Simulation summary

Crystal	Symmetry	Method	Remark	Directional harmonic mean hole mass ⟨1/mh*⟩⁻¹ [m_0]
indium aluminum gallium oxide (In2AlGaO6)	Cm, No. 8	DFT (PBEsol)	doubtful	8.751